First-principles data

formula & space group & case & measured & method & remark & result \\
\hline
(10-11)-oriented AuGaO2 surface & P63/mmc & - & - & r²SCAN & may be polar & surface energy per unit area 1.14 J m-2 \\
α-AgVO3 & C2/c & - & - & HSE06 & - & calculated band-gap energy 3.13 eV \\
Y3BiO6 & R-3 & - & - & r²SCAN & - & ε_STH − ε_VBM 1.76 eV; hole self-trapping energy 0.78 eV \\
RhZnAl2 & P-3m1 & - & - & r²SCAN & - & formation energy with respect to competing phases 12 meV per atom; Fermi-level density of states 0.24 per eV per atom \\
W4CoIr3 & Pmm2 & - & - & r²SCAN & - & net spin moment 0.00 μB per atom \\
Fe3Rh2Ga & Immm & - & - & r²SCAN & - & bulk modulus B 198 GPa \\
PbSn3O8 & Cmmm & - & - & r2SCAN+rVV10 & - & average volume per atom 12.4 Å^3/atom \\
(10-10)-oriented K3Pd8Hg surface & P3m1 & differently terminated & - & r²SCAN & - & surface energy per unit area 0.69 J m-2 \\
(3 3 1)-oriented W3Ru2SiC surface & Fd-3m & - & - & r²SCAN & - & surface energy per unit area 2.86 J m-2 \\
BaCuP & P63/mmc & - & - & r²SCAN & - & crystal density 5.50 g/cm³; formation energy with respect to competing phases -59 meV per atom; atomisation energy per atom 3.99 eV atom⁻¹; Fermi-level density of states 0.11 per eV per atom \\
Ni2GaGe2 & P-3m1 & - & - & r²SCAN & - & net spin moment 0.00 μB per atom \\
As2Te3 & R-3c & spin-paired calculation & As2Te3 (C2/m): cohesive energy 2.64 eV per atom (heats of formation); As2Te3 (monoclinic, C2/m): density 6.25 g/cm³ & r2SCAN+rVV10 & - & crystal density 6.01 g/cm³; atomisation energy per atom 2.71 eV atom⁻¹ \\